DFT results

formula  space group  case  method  remark  electron effective mass [mₑ]
Sr5N2Se2  C2/m  -  hybrid DFT (HSE06)  -  0.27
rhombohedral LaAlO3  R-3c  +2.4% shear strain between [1-100] and [11-20]  DFT (r2SCAN)  -  0.62
Cs$_{2}$PuO$_{2}$Br$_{4}$  C2/m, no. 12  -  DFT (r2SCAN)  doubtful  6.60
ZrTi$_{3}$Pd$_{4}$In$_{2}$Sb$_{2}$  C2, no. 5  -  DFT (r2SCAN)  doubtful  1.13
PbH3Cl  Cmc21  at 1 GPa  r2SCAN+D3(BJ)  -  0.38
SnSi3O6  R3  -  hybrid DFT (HSE06)  -  1.29
ordered MgSe$_{0.125}$Te$_{0.875}$  Fmm2, no. 42  under biaxial strain of -0.75% in the (100) plane  DFT-PBEsol  -  0.18
ZnGaAlS4  I-4  at 0.5 GPa  DFT-PBEsol  -  0.26
SrGa$_{2}$PtO$_{6}$  R-3, no. 148  -  DFT-PBEsol  doubtful  1.81
Ag$_{3}$HfH$_{7}$  Fmm2, no. 42  -  DFT-PBEsol  -  0.42
SiF$_{4}$  C2/c, no. 15  -  vdW-DF-C09  -  0.65
K$_{3}$TeO$_{3}$F$_{3}$  R3, no. 146  under biaxial strain of -1.5% in the (0001) plane  hybrid DFT (HSE06)  -  0.68